First-principles data

- non-crystalline InGaZnO4, one Ar atom, site of lowest insertion energy in one supercell, nearest atom of the unperturbed glass 1.24 Å from its center, tightest contact Ar–O 2.67 Å, thermal motion neglected: r²SCAN+rVV10 (remark: a learned potential made the glass; bonds of the glass change) Bader charge on Ar -0.03 e, maximum atomic displacement of the glass 1.48 Å, strain energy E_strain of the host glass 0.42 eV, residual deformation energy of the host after guest removal 0.06 eV
- non-crystalline GeO2, one Ar atom, site of lowest insertion energy in one supercell, nearest atom of the unperturbed glass 3.38 Å from its center, tightest contact Ar–O 3.39 Å, thermal motion neglected: r²SCAN+rVV10 (remark: a learned potential made the glass) Bader charge on Ar 0.00 e, maximum atomic displacement of the glass 0.03 Å, strain energy E_strain of the host glass 0.00 eV
- Ti (No. 194), interstitial Ar (Ar_i), lowest-energy site, Ar coordinated by 6 Ti: r²SCAN Bader charge on Ar -0.77 e, QTAIM atomic basin volume of Ar 15.0 Å^3
- MoN (No. 62), interstitial Ar (Ar_i), energetically most favorable site, Ar dislodges N and takes its place, 6 Mo and 9 N around Ar, host N moved off regular sites: r²SCAN Bader charge on Ar -0.28 e, QTAIM atomic basin volume of Ar 12.8 Å^3
- TiSi2 (No. 63), Ar_i diffusion, argon substitutes for and ejects a lattice silicon atom during migration, bottleneck saddle for 3D percolation, 3 Ti and 4 Si around Ar, host Si pushed off the lattice sites: r²SCAN Bader charge on Ar -0.47 e, QTAIM atomic basin volume of Ar 13.4 Å^3
- non-crystalline Y2O3, one Ar atom, site of lowest insertion energy in one supercell, nearest atom of the unperturbed glass 2.04 Å from its center, tightest contact Ar–O 2.91 Å, thermal motion neglected: r²SCAN+rVV10 (remark: a learned potential made the glass; bonds of the glass change) Bader charge on Ar -0.05 e, maximum atomic displacement of the glass 1.22 Å, strain energy E_strain of the host glass 0.26 eV, residual deformation energy of the host after guest removal 0.19 eV
- Pt (Fm-3m), Ar migration by the interstitial mechanism, at rest Ar takes a site of Pt and pushes that atom out, at the highest saddle for diffusion in three dimensions, Ar next to 4 Pt: r²SCAN (remark: run without spin, though r2SCAN would give the crystal moments) Bader charge on Ar -0.01 e, QTAIM atomic basin volume of Ar 11.8 Å^3
- SiN:H (Si-rich, amorphous, H content 13 at.%, model Si52N56H16), one Ar atom, at one cell's bottleneck, in a ring of 6 Si and 4 N atoms, centred 1.04 Å from the nearest atom of the undisturbed glass, closest contact Ar to Si 2.35 Å, at the transition state: r²SCAN+rVV10 (remark: the glass is a bond-switching model; bonds of the glass change) Bader charge on Ar -0.08 e, maximum atomic displacement of the glass 1.99 Å, strain energy E_strain of the host glass 5.18 eV, residual deformation energy of the host after guest removal 1.73 eV